Computed values

(010)-oriented Sn6S2SeTe3 surface [C2/m], 12.9 Å thick film | DFT-HSE06 | ionization potential (IP): 4.68 eV
zinc perrhenate (ZnRe2O8) [P-3m1], freestanding sheet, N = 2 layers | DFT (LDA) | ionization potential (IP): 9.09 eV
InGa3Se4, sheet | DFT-r2SCAN (remark: doubtful) | ionization potential (IP): 6.14 eV
(010)-oriented K2SrCd2O4 surface [C2/m], 5.6 Å thick film | DFT-PBEsol | ionization potential (IP): 3.90 eV